Sr2Cu2SSeF2 [P4mm], neutral Cu-on-Se antisite, 32-atom cell by PBEsol → highest spin moment of any atom 0.065 Bohr magnetons
Ca4ZnO5 [I4], (1 1 0) face, slab thickness = 10.4 Å by r2SCAN+rVV10 → surface energy per unit area 1.48 J m-2
Li2RuSnO6 [Pnn2], (1 0 0) face, slab thickness = 9.8 Å by r2SCAN → highest spin moment of any atom 1.735 Bohr magnetons
CaB2S4 [Cccm] by BEEF-vdW → computed largest spacing between adjacent energy levels near the Fermi level 2.343 eV, computed E_LUMO − E_HOMO 2.343 eV
CaInBr3 [Cmcm], (0 1 0) face, slab thickness = 13.8 Å by optB86b-vdW → electron affinity 3.00 eV
La4Ag3Cu [P4/mmm], (110) surface, 7.8 Å film by LDA (remark: doubtful: it includes the strain energy of another functional's geometry) → surface energy per unit area 0.95 J m-2
SrMg2As2 [P-3m1], (11-20) surface, 4.4 Å film by vdW-DF-cx (remark: doubtful: it includes the strain energy of another functional's geometry) → surface energy per unit area 0.93 J m-2
Ni3Te2Se4 [C2/m], (110) surface, 7.2 Å film by LDA (remark: doubtful: it includes the strain energy of another functional's geometry) → surface energy per unit area 0.92 J m-2
Hf2CoSn [P2_1/m], (1 0 0) face, slab thickness = 5.4 Å by HSEsol → work function 4.28 eV
Hf2AlN [R-3m] by SevenNet-0 (machine-learned potential) → modulus of rigidity (Hill average) 51.08 GPa, E_VRH 138.0 GPa, C11 226.3 GPa, C12 111.5 GPa, C13 122.7 GPa, C33 220.7 GPa
La2Si2O7 [C2/m], (110) surface, 5.7 Å film by HSE06 → computed electronic band gap 4.99 eV
Li3MgAl4 [P-4m2], Cd substituting for Li (14-fold site), 1 in 12 by r2SCAN → DOS within ~0.4 eV of EF 0.309 states/eV per atom
Mg2HfIn [P4/mmm], substitutional Zr impurity at the Hf site, 1/8 substitution by BEEF-vdW → substitutional energy -0.50 eV
MnFeGa12 [Amm2], neutral Ga monovacancy (next to 2 Fe and 9 Ga), pure-element reservoirs, 28-atom supercell by r2SCAN → E_form 0.17 eV
V4Ni2P3 [Amm2], (0 1 0) face, slab thickness = 20.9 Å by HISS (remark: doubtful: it includes the strain energy of another functional's geometry) → surface energy per unit area 2.13 J m-2
ZnScAlSnN4 [Pm] by PBEsol (remark: doubtful) → direction-averaged optical dielectric constant 6.830, directionally averaged long-wavelength refractive index 2.614
Sc2ZnGa [Fm-3m] by HISS → computed electronic band gap 0.00 eV
BaPd2Ga [Pmmn], neutral Ba monovacancy, cell size N_atoms = 32 by r2SCAN → DOS within ~0.4 eV of EF 0.380 states/eV per atom
V3W3Ge2 [R32], (10-10) face, slab thickness = 5.9 Å by HSE06 → work function 4.22 eV
Ti4CuGaN2 [P-6m2], neutral Ti monovacancy (site 1 of 2), cell size N_atoms = 32 by r2SCAN → mean radial displacement of the defect's first coordination shell (positive outward) 0.085 Å, maximum host-atom displacement 0.133 Å
Mg5LaY2 [I4/mmm], neutral Y monovacancy, pure-element reservoirs, 40-atom supercell by rMS-RPBEl (remark: doubtful: it includes the strain energy of another functional's geometry) → E_form 1.38 eV
Ta3S5 [P1] by MACE-MPA-0 (machine-learned potential) → formation energy -1.07 eV atom⁻¹
rock-salt scandium monosulfide, substitutional B impurity at the S site, B doping level: 12.5% by PBEsol → DOS within ~0.4 eV of EF 0.367 states/eV per atom
RbBeCl3 [C2/m], neutral interstitial Cl, cell size N_atoms = 30 by PBEsol → computed largest spacing between adjacent energy levels near the Fermi level 4.518 eV, computed E_LUMO − E_HOMO 0.629 eV